[DFT (LDA)] simple cubic Sn: incompressibility = 57 GPa [experimental value: Sn (I41/amd): bulk modulus = 52.3 GPa]
[PET-MAD-S 1.6 (machine-learned potential)] ordered AuInSe0.5S1.5 (C2): incompressibility = 23 GPa
[PET-OMat-S (machine-learned potential)] BaAg2Se2 (I4/mmm): incompressibility = 47 GPa
[MACE-MPA-0 (machine-learned potential)] Ni3CuAl2 (P-6m2): incompressibility = 158 GPa
[PBE+D3(BJ)] AgSbI4 (P3m1): incompressibility = 30 GPa
[SevenNet-0 (machine-learned potential)] ordered Pd2Ge0.5Si0.5 (Pmn21): incompressibility = 152 GPa
[MACE-MPA-0 (machine-learned potential)] HfTaNbC3 (P3m1): incompressibility = 331 GPa
[BLYP] wurtzite CdTe (P63mc): incompressibility = 32 GPa [experimental value: CdTe (F-43m): bulk modulus = 42.1 GPa]
[MACE-MPA-0+D3(BJ) (machine-learned potential)] Ag3TaSb2O9 (P-3m1): incompressibility = 169 GPa
[DFT (r2SCAN)] cubic CsSnCl3 (Pm-3m): incompressibility = 26 GPa
[DFT-PBE] cubic RuTe2: incompressibility = 114 GPa
[SevenNet-l3i5 (machine-learned potential)] ordered Ba0.5Ca0.5NbO3 (P4/mmm): incompressibility = 168 GPa